According to r2SCAN meta-GGA, an Er$_{Ta}$ center in anosovite-type tantalum(V) nitride (Wyckoff 4c, CN = 6 (N), d$_{avg}$ = 2.08 Å) has a QTAIM charge of the Er atom with the defect in the +3 charge state of 1.97 e, a QTAIM charge of the Er atom with the defect in the +2 charge state of 2.07 e and a QTAIM charge of the Er atom with the defect in the -2 charge state of 2.01 e.